According to r2SCAN+SOC, Ag<sub>3</sub>Se<sub>4</sub>Te (110) (space group Pmn2<sub>1</sub>) (11.0 Å thin film) has an E<sub>vac</sub> − E<sub>CBM</sub> of 5.16 eV. According to MACE-MPA-0 (machine-learned potential), MnCoCdSi (space group P4mm) has an atomic volume of 13.7 A^3/atom.